- SiH3Cl adsorbed on the F-precovered Si-terminated C54-TiSi2(111) surface (15.4 F/nm²), surface cell area 1.36 nm²: rev-vdW-DF2 (remark: the surface itself rearranges; the layer rearranges into a lower form than its reference; the layer has a lower arrangement that the search missed; may include a further rebuilding of the surface) Si–H bond distance in the adsorbate 1.49 angstrom, Si–Cl bond distance in the adsorbate 2.07 angstrom
- Si3H8 adsorbed on Si-terminated CoSi2(111) precovered with 2.7 Me-amd per nm², 1.49 nm² cell, Me-amd: N,N'-dimethylacetamidinate: rev-vdW-DF2 (remark: the layer has a lower arrangement that the search missed) Si–H bond distance in the adsorbate 1.50 angstrom, Si–Si bond distance in the adsorbate 2.35 angstrom